PBEsol on rescaled r²SCAN geometries gives a free-standing 2.93 nm thick (001) film of TaAs (I41md) (20 atomic layers, unlike faces with the top one Ta-terminated) a largest atomic moment, m_max of 0.50 Bohr magnetons, a lowest site magnetic moment (largest moment taken as positive) of 0.00 Bohr magnetons and a sum of local magnetic moments per 20-atom cell of 0.52 Bohr magnetons. PBEsol gives cleavage through a sheet of V on Co sites in the (0001) plane of Co (P63/mmc) (4.78 V per nm² or 1 per 4 primitive cells of the plane, neutral cell, cut between atomic planes 1.98 Å apart) a largest site magnetic moment with the two halves pulled rigidly apart by 0.57 Å of 1.74 Bohr magnetons.